A Ga atom (bonded to 5 O; 3.40 Å from the defect) at an O vacancy (charge +2; the missing O was bonded to 2 In and 1 Zn; nearest metals In at 2.2 Å, In at 2.5 Å, Zn at 2.7 Å, Ga at 3.4 Å and Ga at 3.5 Å) in amorphous In-Ga-Zn oxide (In:Ga:Zn = 1:3:2) was studied in LAK on r2SCAN geometries (remark: such values missed their lab check; a learned potential made the glass; includes a lasting rearrangement of the glass), where its ⁷¹Ga quadrupole coupling constant (C_Q) equals -20.3 MHz.

A Ga atom (neighbours O at 1.88, 1.90, 1.92 and 1.96 Å; H at 1.79 Å; nearest metal In at 3.11 Å; 1.79 Å from the defect) at an O vacancy holding one H (charge +1; as H on metal; the missing O was bonded to 2 In, 1 Ga and 1 Zn; nearest metals Ga at 2.0 Å, Zn at 2.2 Å, In at 2.4 Å, In at 2.6 Å and In at 2.8 Å) in a-InGaZnO (In:Ga:Zn = 4:1:1) was studied in r2SCAN (remark: such values missed their lab check; a learned potential made the glass; the sign means little, as η is near 1), where its ⁷¹Ga quadrupole coupling constant (C_Q) equals -10.2 MHz and its EFG asymmetry parameter η equals 0.99.

Within r2SCAN, a Ga atom (bonded to 4 O; 2.37 Å from the defect) at interstitial H (charge +1; as a hydroxyl; nearest metals Ga at 2.3 Å, Ga at 2.4 Å, In at 2.6 Å, Ga at 3.0 Å and Ga at 3.0 Å) in melt-quenched amorphous InGaZnO4 (quench rate 3 K/ps) (remark: such values missed their lab check; a learned potential made the glass) is found to have a ⁷¹Ga quadrupole coupling constant (C_Q) of -28.8 MHz and an EFG asymmetry parameter η of 0.47.

Within r2SCAN with semicore states, a Ga atom (bonded to 4 O at 1.82 to 1.88 Å) in amorphous In-Ga-Zn oxide (In:Ga:Zn = 2:2:1) (defect-free, quenched sample 2) (remark: such values missed their lab check; a learned potential made the glass) is found to have a ⁷¹Ga quadrupole coupling constant (C_Q) of -15.0 MHz.

Within HSE06 on r2SCAN geometries, a Ga atom (bonded to 4 O and 1 H; to 5 O without the defect; 1.77 Å from the defect) at an O vacancy holding one H (charge +1; as H on metal; the missing O was bonded to 3 Ga; nearest metals Ga at 1.7 Å, Ga at 1.9 Å, Ga at 2.5 Å, Ga at 3.1 Å and Ga at 3.5 Å) in amorphous Ga2O3 (remark: such values missed their lab check; a learned potential made the glass) is found to have a ⁷¹Ga quadrupole coupling constant (C_Q) of -33.5 MHz.

A Ga atom (bonded to 4 O; to 5 O without the defect; 1.90 Å from the defect) at an O vacancy (charge +2; the missing O was bonded to 1 In, 2 Ga and 1 Zn; nearest metals Ga at 1.9 Å, Ga at 2.2 Å, Zn at 2.3 Å, In at 2.7 Å and Ga at 3.0 Å) in a-InGaZnO (In:Ga:Zn = 2:3:1) was studied in r2SCAN (remark: such values missed their lab check; a learned potential made the glass), where its ⁷¹Ga quadrupole coupling constant (C_Q) equals -21.5 MHz and its EFG asymmetry parameter η equals 0.71.

Within HSE06 on r2SCAN geometries, a Ga atom (bonded to 4 O at 1.83 to 1.89 Å) (the higher in coupling of 2 such) in amorphous oxide of Ga and Zn in the atomic ratio 1:5 (pristine, quenched model 2) (remark: such values missed their lab check; a learned potential made the glass) is found to have a ⁷¹Ga quadrupole coupling constant (C_Q) of 21.8 MHz.

Within r2SCAN, a Ga atom (bonded to 5 O at 1.83 to 2.18 Å) in amorphous oxide of In and Ga in the atomic ratio 1:1 (pristine, quenched model 3) (remark: such values missed their lab check; a learned potential made the glass) is found to have a ⁷¹Ga quadrupole coupling constant (C_Q) of 15.7 MHz and an EFG asymmetry parameter η of 0.31.

Within HSE06 on r2SCAN geometries, a Ga atom (bonded to 4 O at 1.87 to 1.92 Å) in amorphous In-Ga-Zn oxide (In:Ga:Zn = 1:2:1) (defect-free, quenched sample 4) (remark: such values missed their lab check; a learned potential made the glass) is found to have a ⁷¹Ga quadrupole coupling constant (C_Q) of -12.5 MHz.

A Ga atom (bonded to 4 O and 1 H; to 4 O without the defect; 1.99 Å from the defect) at interstitial H (charge -1; as H on metal; nearest metals Ga at 1.7 Å, Ga at 2.0 Å, Ga at 2.2 Å, Ga at 2.7 Å and Ga at 2.9 Å) in amorphous oxide of Ga and Zn in the atomic ratio 5:1 was studied in r2SCAN (remark: such values missed their lab check; a learned potential made the glass; usually not the lowest form at this charge; the sign means little, as η is near 1), where its ⁷¹Ga quadrupole coupling constant (C_Q) equals -13.7 MHz and its EFG asymmetry parameter η equals 0.99.

Within LAK on r2SCAN geometries, a Ga atom (bonded to 5 O; to 6 O without the defect; 2.27 Å from the defect) at an O vacancy (charge +2; the missing O was bonded to 1 In and 2 Ga; nearest metals Ga at 2.1 Å, Ga at 2.3 Å, Ga at 2.5 Å, In at 2.9 Å and Ga at 2.9 Å) in amorphous In-Ga-Zn oxide (In:Ga:Zn = 1:4:1) (remark: such values missed their lab check; a learned potential made the glass) is found to have a ⁷¹Ga quadrupole coupling constant (C_Q) of 7.9 MHz.

Within HSE06 on r2SCAN geometries, a Ga atom (bonded to 5 O at 1.86 to 2.20 Å) in amorphous oxide of Ga and Zn in the atomic ratio 2:1 (pristine, quenched model 1) (remark: such values missed their lab check; a learned potential made the glass) is found to have a ⁷¹Ga quadrupole coupling constant (C_Q) of -24.5 MHz.